Simulation summary

1. BaCaMnO4 [I4mm], +0.5% uniaxial strain along [001]: MACE-MPA-0 (machine-learned potential) volume 14.1 Å³ per atom
2. Ti2Cr2CN3 [Cmm2], +0.5% axial strain in the [001] direction: GGA-PBEsol volume 8.9 Å³ per atom
3. Nb5Cu [P4/mmm]: GGA-PBEsol volume 16.5 Å³ per atom
4. BaCu2P2 [P4/nmm], ε_biax = +1.5% in the (001) plane: GGA-PBEsol volume 17.8 Å³ per atom